Simulation summary

Calculations on a (010)-oriented surface of Sn5Ag [Cmmm, No. 65] (7.3 Å film) with MS-B86bl yield a workfunction of 3.92 eV.
With SCAN+rVV10, we obtain for wurtsalt ZrZnN2 [P3m1, No. 156] a calculated smallest direct gap of 3.105 eV.